{"formula": "beryllium diphosphide", "sg": "C2/c, monoclinic", "xc": "HSE", "mean atomic volume [Å^3/atom]": 15.7}